Calculated properties

Ge, substitutional cadmium dopant (Cd_Ge), at the measured lattice, charge -1, spin 1/2, about Cs symmetry, nucleus: Ge with 3 Ge at 2.42 to 2.43 Å and 1 Cd at 2.58 Å, with the most spin by DD-PBE0 on HSE06 geometries (remark: probably depends on the cell's size; sensitive to the k-mesh; the isotropic part lacks core polarization) → isotropic ⁷³Ge hyperfine coupling a -21.2 MHz, axial ⁷³Ge hyperfine coupling b (A∥ = a + 2b) -8.74 MHz
zinc-blende Si0.5Ge0.5, chromium atom occupying a silicon lattice site (Cr_Si), an ordered alloy, charge 0, spin 1, about Td symmetry, nucleus: Ge with 4 Si at 2.40 Å, 6.05 Å from the atom with the most spin, mean of 12 alike by r2SCAN on HSE06 geometries (remark: may be spin-contaminated; the isotropic part lacks core polarization) → isotropic ⁷³Ge hyperfine coupling a 1.70 MHz, axial ⁷³Ge hyperfine coupling b (A∥ = a + 2b) 0.49 MHz
hexagonal GeO2, aluminum atom occupying a germanium lattice site (Al_Ge), charge +1, spin 1, about C2 symmetry, nucleus: Ge with 4 O at 1.73 to 1.76 Å, 4.02 Å from the atom with the most spin, mean of 2 alike by DD-PBE0 on HSE06 geometries (remark: the isotropic part lacks core polarization) → isotropic ⁷³Ge hyperfine coupling a 0.49 MHz, axial ⁷³Ge hyperfine coupling b (A∥ = a + 2b) -0.04 MHz
alpha-Al2O3, complex of a germanium atom occupying an aluminum lattice site and a magnesium atom occupying an aluminum lattice site (Ge_Al–Mg_Al), charge -1, spin 1/2, about C3 symmetry, nucleus: Ge with 6 O at 2.02 to 2.04 Å, part of the defect and with the most spin by PBEsol on HSE06 geometries (remark: this charge is never the stable one; the isotropic part lacks core polarization) → isotropic ⁷³Ge hyperfine coupling a -1438 MHz, axial ⁷³Ge hyperfine coupling b (A∥ = a + 2b) -1.61 MHz